Crystal; Space group; System; Theory; Remark; Formation energy for E_F in the middle of the band gap [eV]
GeO6Se2; Pa-3, #205; Sb_Ge defect, at the defect's most favorable μ limit; r2SCAN with HSE06 band edges; further charges may be stable; -0.05
Mg3TeO6; R3; F on O's site, site 9b at 0.05 0.37 0.28, in the growth that favours it most; r2SCAN with HSE06 band edges; -; 0.45